Computed values

## bare (100) face of MgO, surface Mg atom (bonded to 5 O, and to Cl of the adsorbate; 0.1 Å above the adsorbate-free surface's top heavy atom; one of 4 alike) beside intact adsorbed ZrCl4, 0.71 nm⁻² coverage
r2SCAN ΔSCF on r2SCAN+rVV10 geometries results
remark: its lab check passed, but had no case like this; its calibration, in a metal, may not carry over; a bond of the surface opens
core-level Mg 2p3/2 binding energy (from the vacuum level of the adsorbate-free surface, calibrated to one measured line): 54.05 eV